Task: estimate the r²SCAN result for Cd1 O6 S2 (#148).
Answer: average volume per atom 14.5 A^3/atom

Task: estimate the r²SCAN result for Br4 N2 Si2 Zn1 (#4).
Answer: average volume per atom 22.8 A^3/atom

Q: What does r²SCAN give for Au2 Ga1 La1 Si1 (#107)?
A: The average volume per atom is 20.2 A^3/atom.

Q: What does r²SCAN give for Ca3 Ge2 Mn3 Sn1 (#189)?
A: The average volume per atom is 22.1 A^3/atom.

Q: What does r2SCAN+rVV10 give for Br5 K2 Pd1 (#123)?
A: The average volume per atom is 31.6 A^3/atom.

Task: estimate the r2SCAN+rVV10 result for NdP3O9·3H2O (P-6).
Answer: average volume per atom 10.4 A^3/atom

Task: estimate the r²SCAN result for trilithium hexafluoroaluminate (#12).
Answer: average volume per atom 9.5 A^3/atom

Q: What does r2SCAN+rVV10 give for RbCrBr3 (P21/c)?
A: The average volume per atom is 29.7 A^3/atom.